Computed values

r2SCAN+rVV10 predicts that triclinic RbPuSiS4 (space group #2) has a mean Rb Bader volume of 28.0 Å3, a mean Pu Bader volume of 20.4 Å3, a mean Si Bader volume of 5.4 Å3 and a mean S Bader volume of 31.5 Å3.
r²SCAN gives monoclinic CsCaZnF6 (space group #12) a shortest Zn–F bond length of 1.88 Å, a shortest Ca–F bond length of 2.18 Å and a shortest Cs–F bond length of 2.94 Å.
r²SCAN gives AgPdF4 (space group I4/mcm) a CIELAB lightness of 54, a CIELAB red-green coordinate a* of -13, a CIELAB b* of 20 and a CIELAB chroma of 24.
r2SCAN+rVV10 gives C6H4N6O8Pb3 (space group C2/c) a mean Pb Bader volume of 22.9 Å3, a mean C Bader volume of 3.8 Å3, a mean O Bader volume of 15.0 Å3, a mean N Bader volume of 12.8 Å3 and a mean H Bader volume of 2.2 Å3.
r²SCAN gives orthorhombic Mg2RuIn (space group #71) a product of resistivity and electron mean free path along the least favourable axis of 45.9 ×10⁻¹⁶ Ω m².
r²SCAN predicts that monoclinic GdSiO3(OH) (space group #14) has a distance to the convex hull of 22 meV/atom, a cohesion energy of 6.11 eV atom⁻¹ and a mass per unit volume of 5.17 g/cm³.
r²SCAN predicts that monoclinic Sr2PdZnN (space group #11) has an ω_p of 3.30 eV, a root-mean-square Fermi velocity of 4.64 ×10⁵ m/s, a ρ·λ of 25.4 ×10⁻¹⁶ Ω m², a minimum unscreened plasma frequency of 1.63 eV, a highest plasma frequency ω_p in any direction of 4.98 eV and a best-axis ρλ of 14.1 ×10⁻¹⁶ Ω m².
r²SCAN gives BaAuAl2Si (space group I4mm) an elastic tensor component C11 of 116 GPa, an elastic tensor component C12 of 54.4 GPa, an elastic tensor component C13 of 50.7 GPa, an elastic tensor component C33 of 104 GPa, an elastic tensor component C44 of 59.0 GPa and an elastic tensor component C66 of 49.6 GPa.
r²SCAN predicts that monoclinic Y3Mg2Zn2 (space group #12) has a Re(ε) at 633 nm of -1.1 and an ε″(633 nm) of 16.
r²SCAN gives tetragonal RuZn2 (space group #141) a product of resistivity and electron mean free path along the least favourable axis of 57.4 ×10⁻¹⁶ Ω m² and a spin polarisation of the current of 70 %.
r2SCAN+rVV10 shifted to the HSE06 gap predicts that monoclinic CaSeBr (space group #12) has a refractive index along the b axis at 589 nm of 2.09, a refractive index n for 589 nm light polarised at 3° to the c axis of 2.11 and an index of refraction at 589 nm approximately perpendicular to the bc-plane of 2.50.
r²SCAN gives rhombohedral Tl2Pt(IO3)6 (space group #148) a shortest I–O bond length of 1.80 Å, a shortest Pt–O bond length of 2.00 Å and a shortest Tl–O bond length of 2.89 Å.
r²SCAN gives rhombohedral Ag2BiTeO6 (space group #148) an electric field gradient V_zz at Te of -0.35 ×10²¹ V/m², a (V_xx − V_yy)/V_zz at the Te site of 0.00, an electric field gradient V_zz at O of 11.9 ×10²¹ V/m², a (V_xx − V_yy)/V_zz at the O site of 0.67, an O quadrupolar coupling magnitude of 7.34 MHz and a highest ν_NQR(O) of 2.05 MHz.
r²SCAN predicts that monoclinic In7GaSn4 (space group #12) has a product of resistivity and electron mean free path along the least favourable axis of 15.4 ×10⁻¹⁶ Ω m².
r²SCAN gives YZrRu2 (space group P4/mmm) an interband contribution to ε_2 at 3 eV of 16 and an interband contribution to ε_2 at 5 eV of 10.
r2SCAN+rVV10 gives orthorhombic YBi3O4Cl4 (space group #25) a distance to the convex hull of 1 meV/atom, a cohesion energy of 4.40 eV atom⁻¹, a mass per unit volume of 6.98 g/cm³ and a formation enthalpy with spin-orbit coupling of -1.897 eV atom⁻¹.
r2SCAN+rVV10 predicts that Fr4TlCl5 (space group I4) has a m*_DOS (electrons) of 3.3 m_e, an effective conduction band density of states (300 K) of 1.5e+20 cm⁻³, an energy difference between the first and second conduction bands of 0.53 eV, a hole effective mass m_h* of 2.9 m_e, a hole DOS mass m_dh of 7.5 m_e and a valence band effective density of states N_v at 300 K of 5.2e+20 cm⁻³.
HSE06 predicts that monoclinic Y4Bi2AsP (space group #10) has a calculated bandgap energy of 0.00 eV.
r²SCAN gives cubic ZrTiAl4 (space group #216) a formation energy from the elements of -0.49 eV atom⁻¹.
r²SCAN gives rhombohedral NdPaO4 (space group #166) (remark: 4f levels left out) a calculated lowest direct bandgap of 3.79 eV, a calculated electronic band gap E_g with SOC included of 3.43 eV and a calculated direct band gap with SOC of 3.52 eV.
r²SCAN predicts that Fe12NiGe3 (space group Pm-3m) has a mean Fe Bader volume of 11.3 Å3, a mean Ni Bader volume of 11.9 Å3 and a mean Ge Bader volume of 14.6 Å3.
r²SCAN predicts that La2Au4Ga3Al (space group P-4m2) has an interband contribution to ε_2 at 3 eV of 8.2 and an interband contribution to ε_2 at 5 eV of 8.0.
r²SCAN predicts that orthorhombic Cu5P (space group #65) has an elastic tensor component C11 of 212 GPa, an elastic tensor component C12 of 132 GPa, an elastic tensor component C13 of 126 GPa, an elastic tensor component C22 of 197 GPa, an elastic tensor component C23 of 129 GPa and an elastic tensor component C33 of 209 GPa.
r²SCAN predicts that orthorhombic LaY5Sc2 (space group #55) has a cell volume per atom of 31.9 A^3/atom.